Calculated properties

crystal; space group; system; functional; remark; result; lab value
SbScSe2Te; R3m, no. 160; +0.75% strain applied along the [1-100] axis; PBE+D3(BJ); -; "direction-averaged hole mass m_h (harmonic mean) 0.503 mₑ; elastic strain energy 0.292 meV/atom; uniaxial stress σ (positive in tension) 0.499 GPa"; -
C2K2Pd; P-3m1, no. 164; biaxially strained by -1.5% in the (10-10) plane; DFT (PBEsol); doubtful; direction-averaged hole mass m_h (harmonic mean) 0.673 mₑ; -
Hf2O8TiZr; Pmm2, no. 25; P = 5 GPa; optB88-vdW; doubtful: the differences between the cells may be largely numerical noise or rounding; direction-averaged hole mass m_h (harmonic mean) 1.176 mₑ; -
ordered Mg0.5Zn0.5O; P3m1, no. 156; +1.6% (0001) biaxial strain, out-of-plane dimension fixed; DFT (PBE); -; "direction-averaged hole mass m_h (harmonic mean) 0.988 mₑ; elastic strain energy 5.300 meV/atom; direction-averaged in-plane stress σ_ip (positive for tension) 4.360 GPa"; -
cubic GaP; -; under +3% shear between [110] and [001]; PBEsol+D3(BJ); -; "direction-averaged hole mass m_h (harmonic mean) 0.220 mₑ; elastic strain energy 3.707 meV/atom; tangential stress 1.967 GPa"; unstrained GaP (F-43m): hole mass 0.6 m_e (weighted average)
ordered Zn0.75Hg0.25Se; Pm, no. 6; -; DFT (PBEsol); -; direction-averaged hole mass m_h (harmonic mean) 0.136 mₑ; -
Cu4Ga3InO8; P-3m1, no. 164; biaxially strained by -2% in the (10-10) plane; optB88-vdW; doubtful; direction-averaged hole mass m_h (harmonic mean) 1.828 mₑ; -
In3GaAl3P7; R3m; -; PBE+D3; -; direction-averaged hole mass m_h (harmonic mean) 0.295 mₑ; -
GeO4Ti; F-43m, no. 216; cell parameters taken from GeSiO4; DFT-LDA; doubtful; direction-averaged hole mass m_h (harmonic mean) 2.017 mₑ; -
Pt2S7SeTi2; Cm, no. 8; cell parameters taken from Sn2Pt2S7Se; DFT (PBE); doubtful; direction-averaged hole mass m_h (harmonic mean) 1.313 mₑ; -
Ge2Lu2O5; P-3m1, no. 164; P = 4 GPa; DFT (PBE); -; direction-averaged hole mass m_h (harmonic mean) 1.548 mₑ; -
B3N8Sc2Y3; Pm, no. 6; -; DFT (PBEsol); doubtful; direction-averaged hole mass m_h (harmonic mean) 1.258 mₑ; -